Calculated properties

r²SCAN gives Co$_{2}$Fe (P4/mmm) a magnetic moment of 2.21 μB per atom. HSE06 gives magnesite (CMgO$_{3}$) a magnetic moment of 0.00 μB per atom. r²SCAN gives AcAl2 (I41/amd) a magnetic moment of 0.00 μB per atom. PBEsol predicts that CsOSc$_{2}$Te$_{2}$ (P4/mmm) has a magnetic moment of 0.00 μB per atom. r²SCAN predicts that C$_{2}$HfNb$_{2}$ (P-3m1) has a magnetic moment of 0.00 μB per atom. r²SCAN gives B$_{2}$InKN$_{2}$ (P-3m1) a magnetic moment of 0.00 μB per atom. r2SCAN+rVV10 predicts that AuO$_{3}$P (Pmma) has a magnetic moment of 0.00 μB per atom. r2SCAN+U predicts that Cs$_{3}$Mo$_{2}$O$_{24}$S$_{6}$Ti (P-1) (remark: the magnetic order is undecided) has a magnetic moment of 0.19 μB per atom. r²SCAN gives KPt$_{4}$ (R-3m) a magnetic moment of 0.00 μB per atom. r2SCAN+U predicts that MgMnO2 (I41/amd) has a magnetic moment of 0.00 μB per atom. r²SCAN gives B$_{12}$BeH$_{10}$ (C2/c) a magnetic moment of 0.00 μB per atom. r2SCAN+rVV10 gives NbSe$_{2}$Tl (P-6m2) a magnetic moment of 0.00 μB per atom.